BiInHf2O8 (#3) by DFT-r2SCAN -> shear modulus 74 GPa, Young's modulus 193 GPa
ScTi3V4W4B8C4 (#25) by DFT-r2SCAN -> density 8.67 g/cm³, energy above competing phases 39 meV/atom, cohesive energy 6.93 eV/atom, states at Fermi level 0.36 per eV per atom
Li2Te(110) (Fm-3m)/YPtSb(100) (F-43m) interface, lattice match 3 by r²SCAN+rVV10 with HSE06 band edges -> valence offset (film less substrate) -1.98 eV, conduction offset (film less substrate) 0.298 eV
GaSb(110) (F-43m) on a ZnS(110) (F-43m) substrate by r²SCAN+rVV10 -> work of separation 0.378 J/m², shortest distance across 2.40 Å, interface dipole -0.359 eV
CdF2(110) (Fm-3m) on a CuInS2(110) (I-42d) substrate by r²SCAN+rVV10 -> work of separation 1.18 J/m², shortest distance across 2.11 Å, interface dipole -0.921 eV
BiOCl(001) (P4/nmm)/NaCl(100) (Fm-3m) interface, lattice match 2 by r²SCAN+rVV10 with HSE06 band edges -> valence offset (film less substrate) -0.850 eV, conduction offset (film less substrate) -4.17 eV
DyIr3Si2 (#74) by DFT-r2SCAN -> formation energy -1.05 eV/atom
ZrS(001) (P4/nmm) on a GaN(10-10) (P63mc) substrate by r²SCAN+rVV10 with HSE06 band edges (remark: this method failed a lab check: a barrier's change between two metals on one substrate) -> electron barrier 0.839 eV, hole barrier 2.36 eV
D019 YAl3 by DFT-r2SCAN -> work of adhesion to Mg(0001) by r2SCAN 1.75 J/m², energy of the interface with Mg(0001) by r2SCAN 0.26 J/m², wetting ratio with Mg(0001) by r2SCAN 1.43
W(111) contact to 1L MoTe2 by r²SCAN+rVV10 with HSE06 band edges (remark: this method failed a lab check: a barrier's change between two contacts, against spectra) -> electron barrier 0.605 eV, hole barrier 0.771 eV
Fm-3m ScS(100) on Fm-3m SrO(100) by r²SCAN+rVV10 (remark: this method failed a lab check: work of separation) -> work of separation 1.24 J/m²
β-Al0.5Ga1.5O3–β-Al0.75In0.25GaO3 heterointerface on a (010) β-Al0.5Ga1.5O3 substrate by a dielectric-dependent hybrid + SOC (remark: this method failed a lab check: barrier for holes) -> hole barrier from the first layer into the second 0.00410 eV